Simulation summary

Crystal & Space group & System & Method & Remark & ΔE$_{f}$ [eV] \\
\hline
triclinic Al$_{6}$GaPAs$_{6}$ & No. 1 & neutral Al vacancy (site 2 of 6), 28-atom cell, from the pure elements & r²SCAN+D3(BJ) & doubtful: it includes the strain energy of another functional's geometry & 4.92 \\
trigonal intermetallic WRe$_{2}$ & No. 164 & neutral interstitial H atom, 24-atom cell, W-rich & DFT (PBEsol) & - & 0.01 \\
tetragonal ZrHfGeSiO$_{8}$ & No. 82 & neutral antisite Zr on the Hf sublattice, 48-atom cell, from the pure elements & DFT (PBE) & doubtful: it includes the strain energy of another functional's geometry & 0.08 \\
spinel SnZn$_{2}$O$_{4}$ & No. 227 & neutral Sn vacancy, 28-atom cell, from the pure elements & PBE+D3 & doubtful: it includes the strain energy of another functional's geometry & 9.00 \\